TiC(100)/Ge(100) interface by r²SCAN+rVV10 (remark: this method failed a lab check: work of separation) -> work of separation 1.34 J/m²
Ho(0001)/AlN(0001)B interface, lattice match 2 by r²SCAN+rVV10 -> shortest distance across 2.42 Å, interface dipole 0.919 eV
Pm-3m BaSnO3(110) on P-43m Cu3NbSe4(110), fit 2 by r²SCAN+rVV10 -> work of separation 1.06 J/m², shortest distance across 1.91 Å, interface dipole -0.0205 eV
Fm-3m Pt(100) on Fm-3m MgS(100) by r²SCAN+rVV10 (remark: this method failed a lab check: work of separation) -> work of separation 1.57 J/m²
Cu2SnS3(010)/Cu2GeSe3(010) interface by r²SCAN+rVV10 -> work of separation 1.20 J/m², shortest distance across 2.24 Å, interface dipole 0.111 eV
ScZrTiOs3 (space group P63mc) by r2SCAN -> density 12.36 g/cm³, energy above competing phases 131 meV/atom, cohesive energy 6.93 eV/atom, states at Fermi level 0.87 per eV per atom
ZrSSe on SiH by r²SCAN+rVV10 with HSE06 band edges (remark: unreliable, as it has next to no gap; this method failed a lab check: barrier for holes) -> hole barrier from the lower sheet into the upper 0.764 eV
Ru(0001)/TiB2(0001) interface by r²SCAN+rVV10 -> work of separation 5.88 J/m², shortest distance across 2.45 Å, contact potential 0.354 eV
ZnTe(110)/HfB2 interface by r2SCAN -> interface energy 1.97 J/m²
TiAlN2(001) [rock salt (100)]/InF3(11-20) interface, lattice match 2 by r²SCAN+rVV10 -> shortest distance across 1.81 Å, interface dipole -4.13 eV
(101) ordered In0.8Ga0.2N surface (space group P21) by r2SCAN -> surface energy 1.6 J/m2
rhombohedral Al2O3(0001)/FeP2(010) interface by r²SCAN+rVV10 -> work of separation 0.681 J/m², shortest distance across 2.44 Å, interface dipole -0.0480 eV
BaSrTi2O6(100) [perovskite (110)] on an AlInAs2(112) [zincblende (110)] substrate by r²SCAN+rVV10 with HSE06 band edges -> valence offset (film less substrate) -3.24 eV, conduction offset (film less substrate) -1.33 eV
Ta(110)/MgF2(110) stack by r²SCAN+rVV10 (remark: this method failed a lab check: a work of adhesion's change between two substrates) -> work of separation 0.820 J/m², work of adhesion (at most twice the metal's surface energy) 0.825 J/m², contact angle 135 degrees
Ag2F(10-10)/Nd2O2Te(103) interface by r²SCAN+rVV10 (remark: this method failed a lab check: work of separation) -> work of separation 1.45 J/m²
bilayer with Bi2Se3 on top of WSi2N4 by r²SCAN+rVV10 with HSE06 band edges (remark: this method failed a lab check: barrier for holes) -> hole barrier from the lower sheet into the upper 0.631 eV
bilayer with WS2 on top of WSe2 by HSE06 with r²SCAN's spin-orbit shift -> theoretical lower sheet's gap 1.72 eV, theoretical upper sheet's gap 2.04 eV
Cu(110)/MgCl2(0001) interface by r²SCAN+rVV10 -> shortest distance across 2.82 Å, interface dipole 0.942 eV
Cd(10-10)/single-layer PdSe2 contact by r²SCAN+rVV10 -> change of vacuum level on adding the sheet 0.420 eV
Hf5CuSn3 (space group P63/mcm) by r²SCAN+rVV10 -> shear modulus 72 GPa, Young's modulus 183 GPa
monoclinic Ga2O3(100) with a HfTe3(001) overlayer by r²SCAN+rVV10 with HSE06 band edges (remark: this method failed a lab check: a barrier's change between two metals on one substrate) -> electron barrier 1.12 eV, hole barrier 3.04 eV
SrHfO3(101) on a t-HfO2(001) substrate by r²SCAN+rVV10 with HSE06 band edges -> valence offset (film less substrate) 1.36 eV, conduction offset (film less substrate) 0.797 eV
Ca4PtSn3 (space group P4/mmm) by PBEsol -> volume 25 Å³/atom
Ti3MoN (space group Pm-3m), (110) surface by r2SCAN -> surface energy 2.5 J/m2